Crystal, Symmetry, Method, Result
orthorhombic Al₉Ni₂Y₃, Immm, r2SCAN, number of electrons in occupied 4d states per Y atom 2.3; Y 4d-band center vs. EF (occupied states) -2.12 eV; number of electrons in occupied 3d states per Ni atom 8.9; Ni 3d-band center vs. EF (occupied states) -2.06 eV; number of electrons in occupied 3p states per Al atom 2.3; Al 3p-band center vs. EF (occupied states) -3.13 eV
La2AuAl, P4/mmm, r2SCAN, ρλ product along the least favorable axis 15.8 ×10⁻¹⁶ Ω m²